{"formula": "interstitial H near the pseudomorphic Al₀.₅Ga₀.₅N/GaN(0001) interface", "case": "2.6 Å into the Al0.5Ga0.5N from interface 2, the N face, (000-1), of GaN against Al0.5Ga0.5N, bonded to 1 Ga + 1 N at charge +1, bonded to 1 Al + 2 Ga at charge -1", "xc": "HISS", "remark": "one site in one model; shallow levels aren't counted", "equilibrium trap charge state with the Fermi level at Ev of GaN [e]": 1, "stable defect charge state at EF = EC of GaN [e]": -1}
{"formula": "interstitial H near the interface of SiO2 on the polar faces of GaN", "case": "1.2 Å into the GaN from interface 1, the Ga face, (0001), of GaN against SiO2, bonded to 1 N at charge +1, bonded to 1 Ga at charge -1", "xc": "r2SCAN", "remark": "one site in one model; shallow levels aren't counted; its depth differs with its charge", "equilibrium trap charge state with the Fermi level at Ev of GaN [e]": 1, "stable defect charge state at EF = EC of GaN [e]": -1}
{"formula": "N dangling bond (backed by two Si) near the interface of Si3N4 on GaN(1-100)", "case": "1.5 Å into the amorphous Si3N4 from interface 1", "xc": "r2SCAN", "remark": "one site in one model; shallow levels aren't counted", "equilibrium trap charge state with the Fermi level at Ev of GaN [e]": 1, "stable defect charge state at EF = EC of GaN [e]": -1}
{"formula": "interstitial O near the interface of Al2O3 on GaN(0001)", "case": "2.9 Å into the amorphous Al2O3 from interface 2, the N face, (000-1), of GaN against Al2O3, bonded to 2 Al + 1 O at charge 0, bonded to 4 Al at charge -2", "xc": "r2SCAN", "remark": "one site in one model; shallow levels aren't counted; its depth differs with its charge", "equilibrium trap charge state with the Fermi level at Ev of GaN [e]": 0.00, "stable defect charge state at EF = EC of GaN [e]": -2}